Computed values

NaAgCu2O4 (space group C2/m) was studied in r²SCAN+U, where its G-modulus equals 26 GPa and its Young's modulus equals 69 GPa.
hexagonal SnTaTe₂ (space group P6̄m2) was studied in r²SCAN+rVV10, where its G-modulus equals 19 GPa and its Young's modulus equals 51 GPa.
Within r²SCAN, orthorhombic CsRbSnBrCl₅ (space group Imm2) is found to have a G-modulus of 7 GPa and a Young's modulus of 18 GPa.
orthorhombic CdIn (space group Cmcm) was studied in r²SCAN, where its G-modulus equals 13 GPa and its Young's modulus equals 35 GPa.
Within r²SCAN, tetragonal CuBe₂GaTe₄ (space group I4̄) is found to have a G-modulus of 35 GPa and a Young's modulus of 87 GPa.
Within r²SCAN, cubic ScIr₃H (space group Pm3̄m) is found to have a G-modulus of 147 GPa and a Young's modulus of 371 GPa.
monoclinic HgMo₃Se₆ (space group C2/m) was studied in r²SCAN+rVV10, where its G-modulus equals 23 GPa and its Young's modulus equals 58 GPa.
monoclinic SrLaMnNbO₆ (space group Pc) was studied in r²SCAN+U, where its G-modulus equals 65 GPa and its Young's modulus equals 169 GPa.
Within r²SCAN, hexagonal LaB₃O₆ (lanthanum metaborate) (space group P6₃) is found to have a G-modulus of 74 GPa and a Young's modulus of 191 GPa.
Within r²SCAN+U, La2Ti2O7 (space group P21) is found to have a G-modulus of 72 GPa and a Young's modulus of 185 GPa.
tetragonal Mg₂ZnF₆ (space group P4₂/mnm) was studied in r²SCAN, where its G-modulus equals 49 GPa and its Young's modulus equals 127 GPa.
LiZr3TaN6 (space group Ia-3) was studied in r²SCAN, where its G-modulus equals 117 GPa and its Young's modulus equals 298 GPa.